Simulation summary

1. α-cristobalite SiO$_{2}$(101) with 4.9 single Si-OH groups per nm², reaction O-H* + O-Hf(NEtMe)3* → (O)2Hf(NEtMe)2* + HNEtMe (later ligand exchange; following O-H* + Hf(NEtMe)4 → O-Hf(NEtMe)3* + HNEtMe; the grafted Hf is bonded to one O and one OH of the surface), 1.63 nm² cell: r2SCAN+rVV10 zero-point correction to the activation barrier (from an intermediate) 0.00 eV, ZPE contribution to the reaction energy, taken to the separated products 0.03 eV